{"compound": "Ca₉Y₂O₁₂", "space_group": "P3̄m1", "method": "HSE06 hybrid DFT", "crystal density [g/cm³]": 3.65, "energy relative to competing phases [meV atom⁻¹]": 40}
{"compound": "TaS", "space_group": "P4/nmm", "method": "r²SCAN+rVV10", "crystal density [g/cm³]": 11.44, "cohesive energy (E_coh) [eV/atom]": 6.46, "density of states at the Fermi level [per eV per atom]": 0.586, "measured": "TaS (phase not stated): density = 9.2 g/cm³"}
{"compound": "BaFeN₂", "space_group": "Cmce", "method": "r2SCAN meta-GGA", "crystal density [g/cm³]": 5.81, "energy relative to competing phases [meV atom⁻¹]": -18, "cohesive energy (E_coh) [eV/atom]": 4.65}
{"compound": "GaAsO4", "space_group": "C2221", "method": "r²SCAN+rVV10", "crystal density [g/cm³]": 4.12, "energy relative to competing phases [meV atom⁻¹]": 39, "cohesive energy (E_coh) [eV/atom]": 4.58, "measured": "GaAsO4 (hexagonal, P3121): density = 4.2 g/cm³ (calculated from X-ray cell)"}
{"compound": "YPt₅Si", "space_group": "P4/mmm", "method": "r2SCAN meta-GGA", "crystal density [g/cm³]": 15.74, "energy relative to competing phases [meV atom⁻¹]": -24, "cohesive energy (E_coh) [eV/atom]": 6.29, "density of states at the Fermi level [per eV per atom]": 0.22}
{"compound": "BaS₂", "space_group": "C2/c", "method": "r2SCAN meta-GGA", "crystal density [g/cm³]": 3.74, "energy relative to competing phases [meV atom⁻¹]": -8, "cohesive energy (E_coh) [eV/atom]": 4.32, "measured": "density = 3.84 g/cm³ (YbS2 type, single crystal, X-ray density, X-ray diffraction)"}
{"compound": "Cu₂InGaS₄", "space_group": "I4̄2m", "method": "r2SCAN meta-GGA", "crystal density [g/cm³]": 4.61, "energy relative to competing phases [meV atom⁻¹]": 3, "cohesive energy (E_coh) [eV/atom]": 3.77}
{"compound": "Ca₆Y₂O₉", "space_group": "P3̄m1", "method": "r2SCAN meta-GGA", "crystal density [g/cm³]": 3.95, "energy relative to competing phases [meV atom⁻¹]": 44, "cohesive energy (E_coh) [eV/atom]": 6.09}
{"compound": "Mg₄Zn₃O₇", "space_group": "C2/m", "method": "r2SCAN meta-GGA", "crystal density [g/cm³]": 5.07, "energy relative to competing phases [meV atom⁻¹]": 39, "cohesive energy (E_coh) [eV/atom]": 4.59}
{"compound": "TaZnGa2", "space_group": "I-4m2", "method": "r2SCAN meta-GGA", "crystal density [g/cm³]": 10.36, "cohesive energy (E_coh) [eV/atom]": 3.94, "density of states at the Fermi level [per eV per atom]": 0.261}
{"compound": "Cs2MgAuAs", "space_group": "P4/nmm", "method": "r2SCAN meta-GGA", "crystal density [g/cm³]": 5.14, "energy relative to competing phases [meV atom⁻¹]": 57, "cohesive energy (E_coh) [eV/atom]": 2.46}
{"compound": "Zn₃In₂O₆", "space_group": "P2₁/m", "method": "r2SCAN meta-GGA", "crystal density [g/cm³]": 6.29, "energy relative to competing phases [meV atom⁻¹]": 40, "cohesive energy (E_coh) [eV/atom]": 4.08}
{"compound": "CaUSb₂", "space_group": "R3̄m", "method": "r2SCAN meta-GGA", "crystal density [g/cm³]": 6.76, "energy relative to competing phases [meV atom⁻¹]": -9, "cohesive energy (E_coh) [eV/atom]": 4.09}
{"compound": "LiInHfZrS₆", "space_group": "C2/c", "method": "r²SCAN+rVV10", "crystal density [g/cm³]": 4.38, "energy relative to competing phases [meV atom⁻¹]": 32, "cohesive energy (E_coh) [eV/atom]": 5.04}
{"compound": "Au₂NiAl", "space_group": "P4mm", "method": "r2SCAN meta-GGA", "crystal density [g/cm³]": 13.53, "energy relative to competing phases [meV atom⁻¹]": 62, "cohesive energy (E_coh) [eV/atom]": 4.05, "density of states at the Fermi level [per eV per atom]": 0.34}
{"compound": "SrZrO3", "space_group": "Pnma", "method": "r2SCAN meta-GGA", "crystal density [g/cm³]": 5.43, "energy relative to competing phases [meV atom⁻¹]": -38, "cohesive energy (E_coh) [eV/atom]": 6.79, "measured": "density = 5.48 g/cm³"}